Computed values

Within r²SCAN, the (112) surface of Ba3SrCa2Mo2O12 (P-4m2) is found to have a surface energy of 1.1 J/m2.
Within r²SCAN, Ca2AuC8 (R-3m) is found to have a mean surface energy of the equilibrium shape of 0.59 J/m², a share of the equilibrium shape on its main form of face of 55 %, a flatness of the equilibrium shape of 5.46, an elongation of the equilibrium shape of 1, a sphericity of the equilibrium shape of 0.58 and a formation energy of a 5 nm particle of -0.050 eV per atom.
WSi2N4 (R3m) was studied in evGW0, where its calculated band gap equals 3.2 eV.
GaSn3I3Br2Cl4 (P-3) was studied in HSE06+D3, where its formation energy equals -0.9 eV/atom.
Within HSE06, Pb3HfO8 (P2/c) is found to have a formation energy of -1.4 eV/atom.
BaAl3O(BO3)3 (P213) was studied in r²SCAN, where its density equals 2.75 g/cm³, its energy above competing phases equals 67 meV/atom and its cohesive energy equals 6.50 eV/atom.
Y2BiO2 (I4/mmm) was studied in r2SCAN+rVV10, where its calculated band gap equals 0.0 eV. Measurements on it find a band gap of 0 eV (a metal, no gap).
Ti6ReO14 (P-421m) was studied in r²SCAN, where its density equals 5.24 g/cm³ and its cohesive energy equals 6.64 eV/atom.
Within r²SCAN, a Ti4AlC3(10-11) slab (P63/mmc) is found to have a surface energy of 2.3 J/m2.
LiNbO3-type lead nickelate was studied in r2SCAN+U, where its net magnetic moment equals 0.0 μB/atom.
Within r²SCAN, LiBiO3 (Pnna) is found to have an electronic permittivity by r2SCAN of 4.79.
Interstitial H in NaLiB12C2 (Imma) was studied in r2SCAN, against HSE06's band edges, where its defect's donor level, below the conduction-band bottom equals 1.81 eV, its defect's acceptor level, above the valence-band top equals 2.33 eV, its defect's deepest level, from the nearer band edge equals 1.02 eV and its formation energy of interstitial H⁺ at the valence-band top, from H2 gas equals -0.07 eV.
K3Y3AgMg4GaSe3S9 (P3) was studied in r²SCAN, where its net magnetic moment equals 0.0 μB/atom.
Within r2SCAN+rVV10, a K2Hg(10-11) slab (P63/mmc) is found to have a surface energy of 0.1 J/m2.
a PbSiC2(001) slab (I-42d) was studied in r²SCAN (remark: may be polar), where its surface energy equals 1.3 J/m2.
CoFe4Se4 (I4/m) was studied in r²SCAN, where its calculated band gap equals 0.0 eV.
Within the study of doping limits (r2SCAN, against HSE06's band edges), NaLi5Ga8Sb2Te12 (P1) is found to have a p-type doping limit above the valence-band top of 0.67 eV, a n-type doping limit below the conduction-band bottom of 0.70 eV and a lower doping limit of 0.67 eV.
NbV9O10 (I41/a) was studied in r2SCAN+U, where its bulk modulus equals 189 GPa.
NaAg (Fm-3m) was studied in r2SCAN+rVV10, where its volume equals 26 Å³/atom.
Cs4IrSi22 (P42/mmc) was studied in r²SCAN, where its net magnetic moment equals 0.0 μB/atom.
Within r²SCAN, the (211) surface of Pt9ZnAl17 (I-4m2) is found to have a surface energy of 1.4 J/m2.
Within r2SCAN+rVV10, with faces that a learned potential relaxed and DFT didn't, In4Nb3O6 (P-6m2) is found to have a formation energy of a 5 nm particle, from slabs that a learned potential relaxed and DFT didn't of -1.798 eV per atom.
Within r²SCAN, Mn3CoN (Pm-3m) is found to have a calculated band gap of 0.0 eV.
Within r2SCAN with the RPA's correction, a neutral O vacancy in NbSbO5 (Cc) is found to have an energy of a vacancy of O with the RPA's correction of 2.88 eV.
Bi2PtO4 (P-1) was studied in r2SCAN+D4, where its net magnetic moment equals 0.0 μB/atom.
WTeSe (Pnnm) was studied in r2SCAN+rVV10, where its formation energy equals -0.3 eV/atom.
ZnSi2O5 (P2/c) was studied in r2SCAN+rVV10, where its volume equals 14 Å³/atom.
Sc4WC4Te (R-3m) was studied in r²SCAN, where its net magnetic moment equals 0.0 μB/atom.
NaBC7 (Pmm2) was studied in r²SCAN, where its calculated least direct gap equals 0.42 eV.
Ba3GeO4 (R3m) was studied in r²SCAN, where its net magnetic moment equals 0.0 μB/atom.
Within r²SCAN, Ru3Al2 (I4/mmm) (remark: the magnetic order is undecided) is found to have a largest atomic moment of 0.28 μB, a magnetisation of 0.00 T, a size of the spin polarisation at Fermi level of 0.00 % and a lead of parallel spins over the best other order of -2 meV per magnetic atom.
inverse spinel magnesium gallium oxide (P4122) was studied in r²SCAN, where its volume equals 10 Å³/atom.